Calculated properties

* isolated Nb⁰–Rh⁰ atom pair, most stable electronic state found within the spin-unrestricted approach: scalar-relativistic PBE0 (remark: unlike r2SCAN's) number of unpaired electrons (nα − nβ) at r = 0.45 Å 2
* isolated Co⁰–Lu⁰ atom pair, most stable electronic state found within the spin-unrestricted approach: scalar-relativistic r2SCAN number of unpaired electrons (nα − nβ) at r = 0.35 Å 4, number of unpaired electrons (nα − nβ) at r = 0.4 Å 4, number of unpaired electrons (nα − nβ) at r = 0.45 Å 2, number of unpaired electrons (nα − nβ) at r = 0.5 Å 2, number of unpaired electrons (nα − nβ) at r = 0.6 Å 2, number of unpaired electrons (nα − nβ) at r = 0.7 Å 2
* isolated Ga⁰–Pb⁰ atom pair, most stable electronic state found within the spin-unrestricted approach: scalar-relativistic MP2 (remark: unlike r2SCAN's) number of unpaired electrons (nα − nβ) at r = 2 Å 3
* an isolated pair of neutral Hf and Ir atoms, lowest electronic state found, spin-unrestricted: scalar-relativistic r2SCAN (remark: spin-contaminated, so the true ground state's may differ) number of unpaired electrons (nα − nβ) at r = 0.6 Å 1
* isolated Kr⁰–Re⁰ atom pair, most stable electronic state found within the spin-unrestricted approach: scalar-relativistic r2SCAN number of unpaired electrons (nα − nβ) at r = 0.35 Å 1, number of unpaired electrons (nα − nβ) at r = 0.4 Å 1, number of unpaired electrons (nα − nβ) at r = 0.45 Å 1, number of unpaired electrons (nα − nβ) at r = 0.5 Å 1, number of unpaired electrons (nα − nβ) at r = 0.6 Å 1, number of unpaired electrons (nα − nβ) at r = 0.7 Å 1
* isolated Ne⁰–Rb⁰ atom pair, most stable electronic state found within the spin-unrestricted approach: scalar-relativistic r2SCAN number of unpaired electrons (nα − nβ) at r = 3 Å 1
* isolated Xe⁰–Ta⁰ atom pair, most stable electronic state found within the spin-unrestricted approach: scalar-relativistic ωB97M-V (remark: unlike r2SCAN's) number of unpaired electrons (nα − nβ) at r = 0.5 Å 3, number of unpaired electrons (nα − nβ) at r = 1.8 Å 3, number of unpaired electrons (nα − nβ) at r = 2 Å 3, number of unpaired electrons (nα − nβ) at r = 2.2 Å 3, number of unpaired electrons (nα − nβ) at r = 2.4 Å 3, number of unpaired electrons (nα − nβ) at r = 2.6 Å 3
* isolated B⁰–Co⁰ atom pair, most stable electronic state found within the spin-unrestricted approach: scalar-relativistic LDA (remark: unlike r2SCAN's) number of unpaired electrons (nα − nβ) at r = 0.2 Å 0.00, number of unpaired electrons (nα − nβ) at r = 0.4 Å 0.00, number of unpaired electrons (nα − nβ) at r = 0.45 Å 0.00, number of unpaired electrons (nα − nβ) at r = 0.5 Å 0.00, number of unpaired electrons (nα − nβ) at r = 0.6 Å 0.00, number of unpaired electrons (nα − nβ) at r = 1.3 Å 0.00
* isolated Si⁰–Bi⁰ atom pair, most stable electronic state found within the spin-unrestricted approach: scalar-relativistic r2SCAN number of unpaired electrons (nα − nβ) at r = 2 Å 1, number of unpaired electrons (nα − nβ) at r = 2.2 Å 1
* isolated Ca⁰–Ti⁰ atom pair, most stable electronic state found within the spin-unrestricted approach: scalar-relativistic r2SCAN number of unpaired electrons (nα − nβ) at r = 0.5 Å 0.00, number of unpaired electrons (nα − nβ) at r = 0.6 Å 0.00, number of unpaired electrons (nα − nβ) at r = 0.7 Å 0.00, number of unpaired electrons (nα − nβ) at r = 0.8 Å 2, number of unpaired electrons (nα − nβ) at r = 1 Å 4, number of unpaired electrons (nα − nβ) at r = 1.1 Å 4
* isolated Be⁰–Pd⁰ atom pair, most stable electronic state found within the spin-unrestricted approach: scalar-relativistic Hartree-Fock (remark: unlike r2SCAN's) number of unpaired electrons (nα − nβ) at r = 0.7 Å 2, number of unpaired electrons (nα − nβ) at r = 0.8 Å 2
* an isolated pair of neutral Co and Se atoms, lowest electronic state found, spin-unrestricted: scalar-relativistic CCSD(T) (remark: unlike r2SCAN's) number of unpaired electrons (nα − nβ) at r = 1 Å 1
* isolated Ca⁰–I⁰ atom pair, most stable electronic state found within the spin-unrestricted approach: scalar-relativistic r2SCAN number of unpaired electrons (nα − nβ) at r = 0.25 Å 1, number of unpaired electrons (nα − nβ) at r = 0.3 Å 3, number of unpaired electrons (nα − nβ) at r = 0.35 Å 1, number of unpaired electrons (nα − nβ) at r = 0.4 Å 1, number of unpaired electrons (nα − nβ) at r = 0.45 Å 1, number of unpaired electrons (nα − nβ) at r = 0.5 Å 1
* isolated Ni⁰–Hg⁰ atom pair, most stable electronic state found within the spin-unrestricted approach: scalar-relativistic r2SCAN number of unpaired electrons (nα − nβ) at r = 0.8 Å 0.00, number of unpaired electrons (nα − nβ) at r = 0.9 Å 2, number of unpaired electrons (nα − nβ) at r = 1 Å 2, number of unpaired electrons (nα − nβ) at r = 1.1 Å 2, number of unpaired electrons (nα − nβ) at r = 1.2 Å 0.00, number of unpaired electrons (nα − nβ) at r = 1.3 Å 0.00
* isolated Nb⁰–Os⁰ atom pair, most stable electronic state found within the spin-unrestricted approach: scalar-relativistic r2SCAN number of unpaired electrons (nα − nβ) at r = 1.5 Å 1, number of unpaired electrons (nα − nβ) at r = 1.6 Å 1, number of unpaired electrons (nα − nβ) at r = 1.8 Å 1
* an isolated pair of neutral C and Br atoms, lowest electronic state found, spin-unrestricted: scalar-relativistic r2SCAN number of unpaired electrons (nα − nβ) at r = 0.4 Å 3, number of unpaired electrons (nα − nβ) at r = 0.45 Å 3, number of unpaired electrons (nα − nβ) at r = 0.5 Å 3, number of unpaired electrons (nα − nβ) at r = 0.6 Å 3, number of unpaired electrons (nα − nβ) at r = 0.7 Å 3, number of unpaired electrons (nα − nβ) at r = 0.8 Å 1
* isolated Sc⁰–Sr⁰ atom pair, most stable electronic state found within the spin-unrestricted approach: scalar-relativistic CCSD(T) (remark: less sure, as one determinant describes the pair poorly; unlike r2SCAN's) number of unpaired electrons (nα − nβ) at r = 2.8 Å 3
* isolated Be⁰–Mn⁰ atom pair, most stable electronic state found within the spin-unrestricted approach: scalar-relativistic r2SCAN number of unpaired electrons (nα − nβ) at r = 0.1 Å 1, number of unpaired electrons (nα − nβ) at r = 0.125 Å 1, number of unpaired electrons (nα − nβ) at r = 0.15 Å 1, number of unpaired electrons (nα − nβ) at r = 0.2 Å 1, number of unpaired electrons (nα − nβ) at r = 0.25 Å 1, number of unpaired electrons (nα − nβ) at r = 0.3 Å 1
* isolated Fe⁰–Lu⁰ atom pair, most stable electronic state found within the spin-unrestricted approach: scalar-relativistic r2SCAN number of unpaired electrons (nα − nβ) at r = 1.3 Å 1, number of unpaired electrons (nα − nβ) at r = 1.4 Å 1, number of unpaired electrons (nα − nβ) at r = 1.5 Å 1, number of unpaired electrons (nα − nβ) at r = 1.6 Å 1
* isolated F⁰–Cs⁰ atom pair, most stable electronic state found within the spin-unrestricted approach: scalar-relativistic r2SCAN number of unpaired electrons (nα − nβ) at r = 1.1 Å 0.00, number of unpaired electrons (nα − nβ) at r = 1.2 Å 0.00, number of unpaired electrons (nα − nβ) at r = 1.3 Å 0.00, number of unpaired electrons (nα − nβ) at r = 1.4 Å 0.00, number of unpaired electrons (nα − nβ) at r = 1.5 Å 0.00, number of unpaired electrons (nα − nβ) at r = 1.6 Å 0.00
* isolated neutral Ti–Ti diatomic system, most stable electronic state found within the spin-unrestricted approach: scalar-relativistic Hartree-Fock (remark: unlike r2SCAN's) number of unpaired electrons (nα − nβ) at r = 1 Å 2, number of unpaired electrons (nα − nβ) at r = 1.1 Å 2, number of unpaired electrons (nα − nβ) at r = 1.2 Å 2, number of unpaired electrons (nα − nβ) at r = 1.3 Å 2, number of unpaired electrons (nα − nβ) at r = 1.4 Å 2, number of unpaired electrons (nα − nβ) at r = 1.5 Å 2
* an isolated pair of neutral K and Nb atoms, lowest electronic state found, spin-unrestricted: scalar-relativistic Hartree-Fock (remark: unlike r2SCAN's) number of unpaired electrons (nα − nβ) at r = 2.6 Å 4
* isolated Se⁰–Rb⁰ atom pair, most stable electronic state found within the spin-unrestricted approach: scalar-relativistic r2SCAN number of unpaired electrons (nα − nβ) at r = 0.7 Å 1, number of unpaired electrons (nα − nβ) at r = 0.8 Å 1, number of unpaired electrons (nα − nβ) at r = 0.9 Å 1, number of unpaired electrons (nα − nβ) at r = 1 Å 1, number of unpaired electrons (nα − nβ) at r = 1.1 Å 1, number of unpaired electrons (nα − nβ) at r = 1.2 Å 1
* isolated Rb⁰–La⁰ atom pair, most stable electronic state found within the spin-unrestricted approach: scalar-relativistic r2SCAN number of unpaired electrons (nα − nβ) at r = 2.2 Å 2, number of unpaired electrons (nα − nβ) at r = 2.4 Å 2, number of unpaired electrons (nα − nβ) at r = 2.6 Å 2, number of unpaired electrons (nα − nβ) at r = 2.8 Å 2
* isolated Na⁰–As⁰ atom pair, most stable electronic state found within the spin-unrestricted approach: scalar-relativistic ωB97M-V (remark: unlike r2SCAN's) number of unpaired electrons (nα − nβ) at r = 1.6 Å 0.00
* isolated S⁰–As⁰ atom pair, most stable electronic state found within the spin-unrestricted approach: scalar-relativistic MP2 (remark: unlike r2SCAN's) number of unpaired electrons (nα − nβ) at r = 0.4 Å 1, number of unpaired electrons (nα − nβ) at r = 0.6 Å 1
* isolated He⁰–Sr⁰ atom pair, most stable electronic state found within the spin-unrestricted approach: scalar-relativistic PBE0 (remark: unlike r2SCAN's) number of unpaired electrons (nα − nβ) at r = 0.1 Å 2, number of unpaired electrons (nα − nβ) at r = 0.45 Å 0.00, number of unpaired electrons (nα − nβ) at r = 0.5 Å 0.00
* an isolated pair of neutral Cl and Ge atoms, lowest electronic state found, spin-unrestricted: scalar-relativistic ωB97M-V (remark: unlike r2SCAN's) number of unpaired electrons (nα − nβ) at r = 0.5 Å 1
* isolated C⁰–I⁰ atom pair, most stable electronic state found within the spin-unrestricted approach: scalar-relativistic r2SCAN number of unpaired electrons (nα − nβ) at r = 0.2 Å 1, number of unpaired electrons (nα − nβ) at r = 0.25 Å 1, number of unpaired electrons (nα − nβ) at r = 0.3 Å 1, number of unpaired electrons (nα − nβ) at r = 0.35 Å 1, number of unpaired electrons (nα − nβ) at r = 0.4 Å 3, number of unpaired electrons (nα − nβ) at r = 0.45 Å 3
* isolated La⁰–Ta⁰ atom pair, most stable electronic state found within the spin-unrestricted approach: scalar-relativistic LDA (remark: unlike r2SCAN's) number of unpaired electrons (nα − nβ) at r = 1.5 Å 2, number of unpaired electrons (nα − nβ) at r = 1.6 Å 2, number of unpaired electrons (nα − nβ) at r = 1.8 Å 2
* isolated V⁰–Kr⁰ atom pair, most stable electronic state found within the spin-unrestricted approach: scalar-relativistic r2SCAN number of unpaired electrons (nα − nβ) at r = 2 Å 5, number of unpaired electrons (nα − nβ) at r = 2.2 Å 5, number of unpaired electrons (nα − nβ) at r = 2.4 Å 5, number of unpaired electrons (nα − nβ) at r = 2.6 Å 5, number of unpaired electrons (nα − nβ) at r = 2.8 Å 5, number of unpaired electrons (nα − nβ) at r = 3 Å 5
* isolated B⁰–Zr⁰ atom pair, most stable electronic state found within the spin-unrestricted approach: scalar-relativistic r2SCAN number of unpaired electrons (nα − nβ) at r = 0.125 Å 3, number of unpaired electrons (nα − nβ) at r = 0.15 Å 3, number of unpaired electrons (nα − nβ) at r = 0.2 Å 3, number of unpaired electrons (nα − nβ) at r = 0.25 Å 3, number of unpaired electrons (nα − nβ) at r = 0.3 Å 3, number of unpaired electrons (nα − nβ) at r = 0.35 Å 3